Calculated properties

[rev-vdW-DF2] Pd in place of one Si atom 0.6 Å below the Co/Si-terminated CoSi(100) surface: height of Pd above the clean surface's top atoms = -0.51 Å, displacement of Pd from the lattice site = 0.14 Å, distance from Pd to the nearest Co = 2.42 Å, distance from Pd to the nearest Si = 2.57 Å, Bader charge of Pd = -0.36 e, largest displacement of a host atom = 0.20 Å
[rev-vdW-DF2] Pd-substituted Cu(100) (one host atom replaced in the top layer): height of Pd above the clean surface's top atoms = 0.15 Å, displacement of Pd from the lattice site = 0.15 Å, distance from Pd to the nearest Cu = 2.59 Å, Bader charge of Pd = -0.34 e, largest displacement of a host atom = 0.05 Å
[rev-vdW-DF2] Pd in place of one Mo atom 0.7 Å below the stepped Mo(321) surface: height of Pd above the clean surface's top atoms = -0.71 Å, displacement of Pd from the lattice site = 0.05 Å, distance from Pd to the nearest Mo = 2.66 Å, Bader charge of Pd = -0.75 e, largest displacement of a host atom = 0.13 Å